DFT results

formula; system; theory; remark; result
densified form of amorphous SiO2; one CH4 molecule, single-cell bottleneck in a ring containing 9 silicon and 9 oxygen atoms, center-to-nearest-atom distance 2.17 Å in the pristine glass, closest approach 2.05 Å between H and O; PBE0-D3(BJ) on r2SCAN+rVV10 geometries; "not checked against measurements; the glass is a bond-switching model"; "permeation energy barrier ΔE_perm (top of the easiest pathway through the glass, with the free gas as zero) 2.60 eV; percolation barrier for diffusion through the glass, measured from the deepest site 2.44 eV"
porous organosilicate glass (SiCOH) with a CH3:Si ratio of 2:3 (Si27C18O45H54 model); one Ne atom, at the bottleneck of one simulation cell, centered 2.89 Å from the nearest atom of the unperturbed glass, shortest guest–host contact Ne···H 2.91 Å; r2SCAN+rVV10; "not checked against measurements; the glass is a bond-switching model; a lower path may be missing; the top is approximate, as no saddle converged"; "permeation energy barrier ΔE_perm (top of the easiest pathway through the glass, with the free gas as zero) -0.06 eV; percolation barrier for diffusion through the glass, measured from the deepest site 0.05 eV; zero-point contribution to the permeation barrier 0.00 eV"